DFT results

## bare Mo(110) against amorphous Si₃N₄ having 4.3 NH₂ and 4.3 NH sites per nm², initial uptake of bis(tert-butylimido)bis(dimethylamido)molybdenum after the inhibitor 3-hexyne (100 Pa; a full layer wherever it stays), partial pressure of the precursor: 10 Pa
transition-state theory on optB88-vdW//r2SCAN+rVV10 (no better than guessing on published processes) results
remark: r2SCAN+rVV10 missed its lab check on sticking probabilities; first steps on ideal surfaces, not a film's selectivity; one patch of a glass that a learned potential made; the slab has a lower form; this approach missed its lab check on selectivity; uptake on Mo(110) is rough
log10 of the uptake rate on Mo(110) over that on Si3N4 (150 °C): -42.0
log10 of the uptake rate on Mo(110) over that on Si3N4 (250 °C): -34.4
log10 of the uptake rate on Mo(110) over that on Si3N4 (350 °C): -29.2